formula & symmetry & system & functional & remark & result \\
\hline
MgSnAsP & Cc & temperature: 300 & r2SCAN meta-GGA & - & lattice thermal conductivity along the most conductive direction at room temperature (BTE, r2SCAN) 16.06 W/mK; average lattice thermal conductivity κ$_L$ at room temperature without isotope scattering (Boltzmann transport equation, r2SCAN) 14.40 W/mK; four-phonon (4ph) share of scattering among the phonons responsible for heat transport at room temperature from the Peierls–Boltzmann equation in r2SCAN 8.2 %; thermal-conductivity-weighted median phonon mean free path at room temperature from r2SCAN BTE calculations 222.6 nm; κ$_L$ along a at room temperature (BTE, r2SCAN) 13.53 W/mK; lattice thermal conductivity along the b axis at room temperature (BTE, r2SCAN) 12.31 W/mK \\
SrSnP & P4/nmm & - & r2SCAN meta-GGA & - & V/N 29 Å3/atom \\
Hf$_2$ZrN$_2$ (01-15) surface & R-3m & - & r2SCAN meta-GGA & - & surface energy per unit area 1.7 J/m2 \\
Cd$_2$Si$_2$AsP$_3$ & C2 & - & r2SCAN, without spin-orbit coupling, at 300 K & - & electron density-of-states effective mass 0.38 m0; hole DOS mass 0.41 m0 \\
Mo$_5$Ge$_3$ (001) surface & I4/mcm & - & r2SCAN meta-GGA & - & work function Φ 4.3 eV \\
spinel ZnIn$_2$O$_4$ & Fd-3m & - & r2SCAN meta-GGA & - & minimum frequency of the Γ-point optical and cell-doubling zone-boundary phonons (r2SCAN) 72 cm-1 \\
ZrSnSe$_4$ & P2/m & temperature: 300 & r2SCAN+rVV10 & without scattering by electrons & lattice thermal conductivity along the most conductive direction at room temperature (BTE, r2SCAN) 3.75 W/mK; average lattice thermal conductivity κ$_L$ at room temperature without isotope scattering (Boltzmann transport equation, r2SCAN) 2.21 W/mK; κ$_L$ along a at room temperature (BTE, r2SCAN) 2.05 W/mK; lattice thermal conductivity along the b axis at room temperature (BTE, r2SCAN) 3.75 W/mK; lattice thermal conductivity along the c axis at room temperature (BTE, r2SCAN) 0.79 W/mK \\
CdSiN$_2$ & Pna2$_1$ & - & r2SCAN+rVV10 & - & B$_0$ 194 GPa \\